{"formula": "ordered PtS0.25Se1.75", "sg": "No. 156", "case": "Sb atom occupying a Pt lattice site (site 4 of 4), 1 out of 12", "xc": "GFN1-xTB (tight binding)", "remark": "doubtful: it relaxed to a cell whose proportions differ from the given one's by over 8%", "near-Fermi-level density of states (DOS, window half-width ≈ 0.4 eV) [states/eV per atom]": 0.451}
{"formula": "Mg2NiCu", "sg": "Fm-3m", "case": "(110) surface, 8.7 Å film", "xc": "PBEsol", "surface energy [J/m^2]": 1.17}
{"formula": "Nb2Fe", "sg": "No. 139", "case": "(100) surface, t_film = 4.7 Å", "xc": "N12", "near-Fermi-level density of states (DOS, window half-width ≈ 0.2 eV) [states/eV per atom]": 1.122, "degree of spin polarisation around E_F [%]": -2.35, "maximum spin magnetic moment on a single atom [μB]": 2.258}
{"formula": "PdSe2", "sg": "No. 205", "case": "Ti atom occupying a Pd lattice site, 1 out of 8", "xc": "LDA", "near-Fermi-level density of states (DOS, window half-width ≈ 0.4 eV) [states/eV per atom]": 0.626}
{"formula": "NaLiTe", "sg": "Pnma", "xc": "PBEsol", "E_f [eV/atom]": -0.98}
{"formula": "Ca4IrO6", "sg": "No. 167", "case": "Y atom occupying a Ca lattice site (8-fold site), 1 out of 16", "xc": "r²SCAN0", "computed largest spacing between adjacent energy levels near the Fermi level [eV]": 2.638, "computed HOMO-LUMO gap [eV]": 0.816, "net spin magnetic moment per cell [μB]": 3, "maximum spin magnetic moment on a single atom [μB]": 0.591}
{"formula": "Mg4ZnGa", "sg": "No. 123", "xc": "PET-OMat-S (machine-learned potential)", "compression modulus [GPa]": 41}
{"formula": "Mn2Fe3Al4", "case": "(10-10) film, about 14 Å thick (on the ordered crystal's own axes)", "xc": "optB88-vdW", "work function Φ [eV]": 4.10}
{"formula": "Sc2IrNi2Pt", "sg": "No. 12", "xc": "PBEsol", "compression modulus [GPa]": 191}
{"formula": "TaNb2B4", "sg": "No. 71", "xc": "SCAN", "near-Fermi-level density of states (DOS, window half-width ≈ 0.4 eV) [states/eV per atom]": 0.283}
{"formula": "Mg2CdO3", "sg": "No. 9", "case": "neutral Mg vacancy (site 2 of 2), supercell of 36 atoms", "xc": "LDA", "computed largest spacing between adjacent energy levels near the Fermi level [eV]": 1.525, "computed HOMO-LUMO gap [eV]": 0.000}
{"formula": "ordered Hf0.25Zr0.5Ti0.25S2", "sg": "No. 6", "case": "isolated sheet, 2-layer slab", "xc": "rVV10", "computed E_gap [eV]": 0.68}
{"formula": "WAl5", "sg": "No. 182", "case": "Fe atom occupying an Al lattice site (site 2 of 3), 1 out of 40", "xc": "r2SCAN", "a-axis lattice constant [angstrom]": 4.858, "c lattice constant [angstrom]": 8.837, "mean dopant–neighbour distance over the 12 closest atoms [angstrom]": 2.732, "relative variation of the volume per atom [%]": -0.371}
{"formula": "BaSrCa6Se8", "sg": "Imm2", "xc": "LDA", "electron effective mass [m0]": 0.39}
{"formula": "Ti3Pt2Zn", "sg": "No. 51", "case": "Hf atom occupying a Ti lattice site (next to 4 Pt, 4 Ti and 4 Zn), 1 out of 12", "xc": "LDA", "near-Fermi-level density of states (DOS, window half-width ≈ 0.4 eV) [states/eV per atom]": 0.965}
{"formula": "WMoIrAg", "sg": "Pmm2", "case": "neutral Ag vacancy (next to 4 Ag, 2 Mo and 6 W), 32-atom cell, from the pure elements", "xc": "PET-OMat-S (machine-learned potential)", "formation energy E_f [eV]": 1.43}
{"formula": "Ga6PAs5", "sg": "No. 5", "case": "neutral Cu at an interstitial site, supercell of 36 atoms", "xc": "vdW-DF3-opt1", "computed largest spacing between adjacent energy levels near the Fermi level [eV]": 0.370, "computed HOMO-LUMO gap [eV]": 0.000}
{"formula": "ScInTe2", "sg": "No. 166", "xc": "PBEsol", "min. optical phonon freq. at Γ (imag. as negative) [cm^-1]": 59.98}
{"formula": "Ba3Sr", "sg": "P-6m2", "case": "(11-20) surface, 8.6 Å film", "xc": "HSEsol", "computed E_gap [eV]": 0.00}
{"formula": "ordered AlP0.6Sb0.4", "sg": "No. 44", "case": "(100) surface, t_film = 4.1 Å", "xc": "PBEsol", "electron affinity (EA) [eV]": 3.80}
{"formula": "SiTe", "sg": "No. 5", "case": "isolated sheet, 2-layer slab", "xc": "rVV10", "VBM depth below vacuum [eV]": 4.30}
{"formula": "W2MoN3", "sg": "No. 187", "case": "neutral Mo vacancy, supercell of 24 atoms", "xc": "PBEsol", "near-Fermi-level density of states (DOS, window half-width ≈ 0.4 eV) [states/eV per atom]": 0.460}
{"formula": "NiAl8", "sg": "No. 139", "case": "neutral Al vacancy (next to 10 Al and 2 Ni), supercell of 27 atoms", "xc": "v2-sregTM", "remark": "doubtful", "near-Fermi-level density of states (DOS, window half-width ≈ 0.4 eV) [states/eV per atom]": 0.460}
{"formula": "n = 2 Ruddlesden–Popper Sr3Ti2O7", "case": "Br atom occupying an O lattice site (site 2 of 3), 1 out of 14", "xc": "r2SCAN", "a-axis lattice constant [angstrom]": 3.917, "c lattice constant [angstrom]": 24.05, "mean nearest-neighbor distance d_NN of the dopant site [angstrom]": 3.066, "relative variation of the volume per atom [%]": 18.51}